Ta₂BaO₆ (space group P3̄1m, No. 162), C substituting for O
functional: r²SCAN with HSE06 band edges
remark: further charges may be stable
(-1/-2) CTL above the VBM: 3.20 eV
(-1/-2) CTL below the CBM: 2.73 eV

wurtzite AlN (space group P6₃mc, No. 186), vacancy-H pair (V_{N}–Hᵢ)
functional: HSE06
remark: the atom fills the vacancy
net spin moment at charge +2: 0 μ_B

Fe0.75In1.25O3 (space group R-3c), random alloy
functional: r²SCAN+U
atomic volume: 12 Å³/atom

rhombohedral AlLaO₃, Ca-N pair (Ca_{La}–N_{O})
functional: PBE0
E_bind for Ca_{La}× + N_{O}•••• ⇌ (Ca_{La}-N_{O})•••• (energy released on pairing): 2.19 eV
E_bind for Ca_{La}′ + N_{O}•••• ⇌ (Ca_{La}-N_{O})••• (energy released on pairing): 1.86 eV
E_bind for Ca_{La}′ + N_{O}••• ⇌ (Ca_{La}-N_{O})•• (energy released on pairing): 0.95 eV
E_bind for Ca_{La}′ + N_{O}× ⇌ (Ca_{La}-N_{O})′ (energy released on pairing): 0.03 eV
E_bind for Ca_{La}′ + N_{O}′ ⇌ (Ca_{La}-N_{O})′′ (energy released on pairing): -0.21 eV

ZnCdS₂ (space group Pna2₁, No. 33), N substituting for S, 4a position with (x, y, z) = (0.07, 0.61, 0.64)
functional: HSE06
(+2/+1) CTL above the VBM: 0.19 eV
(+2/+1) CTL below the CBM: 2.49 eV
(+1/0) CTL above the VBM: 0.48 eV
(+1/0) CTL below the CBM: 2.21 eV
(0/-1) CTL above the VBM: 0.61 eV
(0/-1) CTL below the CBM: 2.08 eV

hafnon (HfSiO₄), N-H pair (N_{O}–Hᵢ)
functional: PBE0
remark: N_O–H_i(+6) may not be converged; the host may rearrange around N_O–H_i(+6); N_O(+5) may not be converged; the host may rearrange around N_O(+5)
E_bind for N_{O}••••• + Hᵢ• ⇌ (N_{O}-Hᵢ)•••••• (energy released on pairing): -1.07 eV

CrMnS₄ (space group P2/m, No. 10)
functional: r²SCAN+rVV10
μ_Mn: 3.06 μ_B
μ_Cr: 2.51 μ_B

AuLiF₄ (space group C2/c, No. 15), Eu substituting for Li
functional: r²SCAN with HSE06 band edges
E_ZPL (electron capture, initial charge +2): 2.67 eV
reorganization energy for electron capture by the q = +2 defect: 0.45 eV
mean energy of the phonons coupled to electron capture by a center of charge +2: 55 meV
lower limit on the Huang–Rhys factor for electron capture by a center of charge +2: 8.2
classical NMP barrier (e⁻ capture, initial charge state +2): 2.73 eV
peak emission energy E_em for electron capture at charge +2 (if radiative): 2.22 eV